r2SCAN predicts that HfCuSn (P63mc) (-1% uniaxial strain along [1-100]) has a wavenumber of the lowest-lying optical phonon at the Brillouin zone centre (negative if imaginary) of 93.65 1/cm.

HSE06+D3 gives beta-GaSe (P63/mmc) a wavenumber of the lowest-lying optical phonon at the Brillouin zone centre (negative if imaginary) of 10.30 1/cm.

PBEsol gives BaCl$_6$NiZn (P312) a wavenumber of the lowest-lying optical phonon at the Brillouin zone centre (negative if imaginary) of 54.65 1/cm.

HSE06 gives Al$_2$Cu$_3$Ni (Cmmm) a wavenumber of the lowest-lying optical phonon at the Brillouin zone centre (negative if imaginary) of 133.0 1/cm.